First-principles data

CrB-type zirconium monosilicide, bismuth-for-silicon substitution, 1/12 substitution
functional: DFT-r2SCAN
substitutional energy: 3.04 eV